Computed values

Calculations on a (10-11) slab of La4YbSi3O13 [P6_3, No. 173] with DFT (r2SCAN) yield a surface energy of 1.17 J/m². Calculations on a (211) slab of Cu3Sn2Si3P6 [I-43m, No. 217] with DFT (r2SCAN) (remark: may be polar) yield a surface energy of 0.90 J/m². Calculations on the (20-21) surface of TiC [P63/mmc] with DFT (r2SCAN) yield a surface energy of 2.37 J/m². In experiments on TiC (Fm-3m), the mean surface energy is 1.19 J/m² (face). With DFT (r2SCAN), we obtain for the (10-1) surface of In2W3O12 [Pm] a surface energy of 0.35 J/m². With DFT (r2SCAN), we obtain for a (111) slab of Sr6Mg23Zn [Fm-3m, No. 225] a surface energy of 0.69 J/m². With r²SCAN+rVV10, we obtain for a (105) slab of Nd2BiO2 [I4/mmm, No. 139] a surface energy of 1.13 J/m². With DFT (r2SCAN), we obtain for the (001) surface of Rb6PdGe4Cl24 [C2/m] (another cut) a surface energy of 0.03 J/m². Calculations on a (100) slab of BeSiS3 [C222_1, No. 20] with DFT (r2SCAN) yield a surface energy of 0.32 J/m². Calculations on a (010) slab of SrMg2O3 [Immm, No. 71] with DFT (r2SCAN) yield a surface energy of 1.08 J/m². With DFT (PBEsol), we obtain for the (130) surface of Hf2TiPt2AuZn3 [Cmcm] a surface energy of 1.69 J/m². Calculations on the (01-14) surface of Nb3Mo2B12 [R-3m] with DFT (r2SCAN) yield a surface energy of 2.46 J/m². With r²SCAN+rVV10, we obtain for a (10-10) slab of Li5Sr3Si4 [P-6, No. 174] a surface energy of 0.28 J/m².